Simulation summary

## Mo₅W₆Zr (space group #71)
DFT (r2SCAN) results
Bader partial charge averaged over Zr sites: 1.21 e
Bader partial charge averaged over W sites: -0.23 e
Bader partial charge averaged over Mo sites: 0.04 e

## MnCu₂Rb₂S₄ (space group #132)
DFT (r2SCAN) results
minimum Mn–S interatomic distance: 2.25 Å
minimum Cu–S interatomic distance: 2.33 Å
minimum Rb–S interatomic distance: 3.43 Å

## Au₉Ca₃Sb₂ (space group #71), 121Sb Mössbauer spectrum
DFT (r2SCAN) results
antimony isomer shift referenced to InSb: -1.24 mm/s
electric quadrupole interaction parameter eQV_zz for antimony: -5.88 mm/s
electric field gradient V_zz at Sb: 13.4 ×10²¹ V/m²
asymmetry parameter of the electric field gradient at Sb: 0.93

## BiSn₆Ba₂ (space group #164)
DFT (r2SCAN) results
B_0: 42 GPa

## Pu₂BaK₃O₉ (space group #8)
r²SCAN shifted to the HSE06 gap results
zero-frequency electronic refractive index: 2.06
electronic contribution to the dielectric constant: 4.22
optical constant n at 589 nm: 2.16
double refraction at long wavelengths: 0.035
589 nm birefringence: 0.039
energy at which direct absorption first reaches 1 per micrometre: 2.68 eV

## Ga₄Rh₅Nb (space group #123)
DFT (r2SCAN) results
occupation n_4p per Ga atom: 2.1
occupied Ga 4p band center relative to the Fermi level: -4.76 eV

## La₆C₂O₃N (space group #12)
DFT (r2SCAN) results
occupation n_5d per La atom: 1.6
occupied La 5d band center relative to the Fermi level: -2.45 eV
occupation n_4f per La atom: 0.2
occupied La 4f band center relative to the Fermi level: -2.26 eV
occupation n_2p per C atom: 3.1
occupied C 2p band center relative to the Fermi level: -1.15 eV

## Ni₂TiSc₂ (space group #71)
DFT (r2SCAN) results
intensity reflection coefficient at 450 nm: 50 %
intensity reflection coefficient at 550 nm: 52 %
intensity reflection coefficient at 633 nm: 58 %
intensity reflection coefficient at 650 nm: 59 %

## ε-TiH₂ (space group #139)
DFT (r2SCAN) results
ε″ (interband, 0.5 eV): 49
ε″ (interband, 0.75 eV): 40
ε″ (interband, 1 eV): 36
ε″ (interband, 1.25 eV): 30
ε″ (interband, 1.5 eV): 26
ε″ (interband, 2 eV): 17

## Sn₂IrNiLa (space group #129)
DFT (r2SCAN) results
electronic DOS at the Fermi energy: 0.43 per eV per atom

## FrI₂F (space group #123)
r²SCAN+rVV10 results
electric field gradient V_zz at F: 7.76 ×10²¹ V/m²
asymmetry parameter of the electric field gradient at F: 0.00

## Hf4Cr4Si7 (space group I4/mmm)
DFT (r2SCAN) results
remark: metallic, and in good metals electrons carry most of the heat
ratio of bulk modulus to shear modulus: 1.31
longitudinal acoustic velocity: 5.89 km/s
transverse speed of sound: 3.63 km/s
average acoustic velocity: 4.00 km/s
T_Debye: 484 K
minimum lattice thermal conductivity κ_min: 1.2 W m⁻¹ K⁻¹

## V₄Cu₃S₈ (space group #8)
DFT (r2SCAN) results
occupation n_3d per Cu atom: 9.6
occupied Cu 3d band center relative to the Fermi level: -2.51 eV
occupation n_3d per V atom: 3.7
occupied V 3d band center relative to the Fermi level: -2.26 eV
occupation n_3p per S atom: 4.7
occupied S 3p band center relative to the Fermi level: -3.91 eV

## Ga₇Zn₅Ba (space group #44)
DFT (r2SCAN) results
electronic DOS at the Fermi energy: 0.31 per eV per atom

## AmNaGeO₄ (space group #62)
DFT (r2SCAN) results
magnetization M: 0.86 μB per atom

## Au₂ScGe (space group #63)
DFT (r2SCAN) results
Sc 3d partial density of states at the Fermi level per eV per Sc atom: 0.61
Au 5d partial density of states at the Fermi level per eV per Au atom: 0.11
Ge 4s partial density of states at the Fermi level per eV per Ge atom: 0.032
Ge 4p partial density of states at the Fermi level per eV per Ge atom: 0.41

## TcCdSr₂O₆ (space group #2)
DFT (r2SCAN) results
occupation n_4d per Cd atom: 9.9
occupied Cd 4d band center relative to the Fermi level: -7.94 eV
occupation n_4d per Tc atom: 4.3
occupied Tc 4d band center relative to the Fermi level: -5.58 eV
occupation n_2p per O atom: 5.1
occupied O 2p band center relative to the Fermi level: -3.58 eV

## LaInTeO6 (space group P312)
DFT (r2SCAN) results
electric field gradient V_zz at La: -6.83 ×10²¹ V/m²
asymmetry parameter of the electric field gradient at La: 0.00
magnitude of e²qQ/h at the La site: 34.0 MHz
highest NQR transition frequency for La: 7.29 MHz
electric field gradient V_zz at In: 6.82 ×10²¹ V/m²
asymmetry parameter of the electric field gradient at In: 0.00

## PdPu (space group #62)
DFT (r2SCAN) results
intensity reflection coefficient at 450 nm: 47 %
intensity reflection coefficient at 550 nm: 53 %
intensity reflection coefficient at 633 nm: 54 %
intensity reflection coefficient at 650 nm: 55 %

## Mo₂Ta (space group #164)
DFT (r2SCAN) results
ΔH_f: -0.16 eV atom⁻¹

## inverse spinel TiMg₂O₄ (space group #74)
DFT (r2SCAN) results
r²SCAN energy gap without spin-orbit interaction: 3.13 eV

## Bi₂VZr₃Hf₃ (space group #189)
DFT (r2SCAN) results
elastic tensor component C11: 161 GPa
elastic tensor component C12: 92.1 GPa
elastic tensor component C13: 76.0 GPa
elastic tensor component C33: 131 GPa
elastic tensor component C44: 74.4 GPa

## Mg₄Sc (space group #166)
DFT (r2SCAN) results
magnetization M: 0.00 μB per atom

## AuPtMg₂Sr (space group #107)
DFT (r2SCAN) results
ΔH_f: -0.76 eV atom⁻¹